Calculated properties

- MnCoPdNi [Pmm2]: DFT (PBEsol) (remark: doubtful) electronic density of states near the Fermi level (within about 0.2 eV) 0.861 states/eV per atom
- N2TaW [#44], (100) face, slab thickness = 7.3 Å: DFT (PBE) electronic density of states near the Fermi level (within about 0.2 eV) 0.430 states/eV per atom